r²SCANh gives Y16Mo15O48Te [P-1] a band gap by r2SCANh of 1.45 eV.